Computed values

## ferroelectric t-PbZr0.5Ti0.5O3(001) (P4mm) between (001)-oriented chromium plates with no voltage across them, 16 cation planes thick, ending in (Zr,Ti)O2 below and PbO above, ordered alloy, bcc Cr strained to fit the film, abrupt single-domain model, polarized away from the top interface
r2SCAN+rVV10 results
remark: not checked against measurements; carriers spilled into the film in r2SCAN+rVV10, so barriers and fields reflect a pinned band edge, not the interface
out-of-plane zero-field polarization of the structure at the film center: 83.5 μC/cm²